formula	case	functional	remark	result
V_O in a-In-Ga-Zn-O (In:Ga:Zn = 2:3:1)	174-atom supercell, sample 4	HSE06 (relaxed in HSE06) + transition-state theory with r2SCAN prefactors	a learned potential made the glass; not checked against measurements; corrected for the glass's own relaxation	log10 of the defect's diffusivity in cm²/s (charge +2, at 100 °C) -17.2; log10 of the defect's diffusivity in cm²/s (charge +2, at 200 °C) -13.8; log10 of the defect's diffusivity in cm²/s (charge +2, at 300 °C) -11.6; log10 of the defect's diffusivity in cm²/s (charge +2, at 400 °C) -9.9
H interstitial in amorphous Ga2O3	180-atom supercell, sample 7	HISS + transition-state theory with r2SCAN prefactors	a learned potential made the glass; the activation energy is too high, to judge by measurements	log10 of the defect's diffusivity in cm²/s (at 100 °C, Fermi level at the conduction band minimum, with trapping at charge -1) -32.1; log10 of the defect's diffusivity in cm²/s (at 200 °C, Fermi level at the conduction band minimum, with trapping at charge -1) -25.5
interstitial H in amorphous In-Hf oxide (In:Hf = 5:1)	155-atom sample no. 6	HSE06 (relaxed in HSE06) + transition-state theory with r2SCAN prefactors	a learned potential made the glass; the activation energy is too high, to judge by measurements on In-Ga-Zn oxides	log10 of the defect's diffusivity in cm²/s (charge +1, at 100 °C) -21.9; log10 of the defect's diffusivity in cm²/s (charge +1, at 200 °C) -17.3; log10 of the defect's diffusivity in cm²/s (charge +1, at 300 °C) -14.2; log10 of the defect's diffusivity in cm²/s (charge +1, at 400 °C) -12.1
interstitial hydrogen in amorphous indium gallium zinc oxide (In:Ga:Zn = 1:1:4)	156-atom supercell, sample 1	DD-PBE0 + transition-state theory with r2SCAN prefactors	a learned potential made the glass; the activation energy is too high, to judge by measurements	log10 of the defect's diffusivity in cm²/s (charge +1, at 100 °C) -15.6; log10 of the defect's diffusivity in cm²/s (charge +1, at 200 °C) -12.6
interstitial hydrogen in amorphous indium tungsten zinc oxide (In:W:Zn = 3:1:2)	sample average	HSE06 (relaxed in HSE06) + transition-state theory with r2SCAN prefactors	a learned potential made the glass; the activation energy is too high, to judge by measurements on In-Ga-Zn oxides	log10 of the defect's diffusivity in cm²/s (charge +1, at 100 °C) -17.7; log10 of the defect's diffusivity in cm²/s (charge +1, at 200 °C) -14.3; log10 of the defect's diffusivity in cm²/s (charge +1, at 300 °C) -12.2; log10 of the defect's diffusivity in cm²/s (charge +1, at 400 °C) -10.7
V_O in a-In-Ga-Zn-O (In:Ga:Zn = 3:2:1)	174-atom supercell, sample 6	HISS + transition-state theory with r2SCAN prefactors	a learned potential made the glass; not checked against measurements; corrected for the glass's own relaxation	log10 of the defect's diffusivity in cm²/s (charge +2, at 100 °C) -27.2; log10 of the defect's diffusivity in cm²/s (charge +2, at 200 °C) -21.4; log10 of the defect's diffusivity in cm²/s (charge +2, at 300 °C) -17.6; log10 of the defect's diffusivity in cm²/s (charge +2, at 400 °C) -15.0
interstitial H in amorphous In-Ga oxide (In:Ga = 1:2)	mean over samples	HISS + transition-state theory with r2SCAN prefactors	a learned potential made the glass; the activation energy is too high, to judge by measurements	log10 of the defect's diffusivity in cm²/s (charge +1, at 100 °C) -20.1; log10 of the defect's diffusivity in cm²/s (charge +1, at 200 °C) -16.1; log10 of the defect's diffusivity in cm²/s (charge +1, at 300 °C) -13.5; log10 of the defect's diffusivity in cm²/s (charge +1, at 400 °C) -11.7
oxygen vacancy (V_O) in amorphous indium gallium oxide with In:Ga = 3:1	180-atom supercell, sample 3	HSE06 + transition-state theory with r2SCAN prefactors	a learned potential made the glass; not checked against measurements	log10 of the defect's diffusivity in cm²/s (at 100 °C, Fermi level at the conduction band minimum, with trapping at charge 0) -18.5
interstitial hydrogen in amorphous indium gallium zinc oxide (In:Ga:Zn = 5:1:3)	168-atom supercell, sample 1	HISS + transition-state theory with r2SCAN prefactors	a learned potential made the glass; the activation energy is too high, to judge by measurements	log10 of the defect's diffusivity in cm²/s (charge +1, at 100 °C) -17.5; log10 of the defect's diffusivity in cm²/s (charge +1, at 200 °C) -14.1; log10 of the defect's diffusivity in cm²/s (charge +1, at 300 °C) -12.0; log10 of the defect's diffusivity in cm²/s (charge +1, at 400 °C) -10.4
H at an interstitial site of a-InGaSnZnO (In:Ga:Sn:Zn = 2:1:1:2)	145-atom supercell, sample 2	HSE06 (relaxed in HSE06) + transition-state theory with r2SCAN prefactors	a learned potential made the glass; the activation energy is too high, to judge by measurements on In-Ga-Zn oxides	log10 of the defect's diffusivity in cm²/s (charge +1, at 100 °C) -18.4; log10 of the defect's diffusivity in cm²/s (charge +1, at 200 °C) -14.8; log10 of the defect's diffusivity in cm²/s (charge +1, at 300 °C) -12.4; log10 of the defect's diffusivity in cm²/s (charge +1, at 400 °C) -10.7
interstitial hydrogen in amorphous indium silicon zinc oxide (In:Si:Zn = 3:1:2)	145-atom supercell, sample 3	DD-PBE0 + transition-state theory with r2SCAN prefactors	a learned potential made the glass; the activation energy is too high, to judge by measurements on In-Ga-Zn oxides	log10 of the defect's diffusivity in cm²/s (at 100 °C, Fermi level at the conduction band minimum, with trapping at charge -1) -19.6; log10 of the defect's diffusivity in cm²/s (at 200 °C, Fermi level at the conduction band minimum, with trapping at charge -1) -15.7; log10 of the defect's diffusivity in cm²/s (at 300 °C, Fermi level at the conduction band minimum, with trapping at charge -1) -13.2; log10 of the defect's diffusivity in cm²/s (at 400 °C, Fermi level at the conduction band minimum, with trapping at charge -1) -11.4